compound	symmetry	theory	HSE06 electron DOS mass [m₀]
rhombohedral LaAlO3	R-3c	HSE06 with spin-orbit coupling where it matters, at 300 K	0.92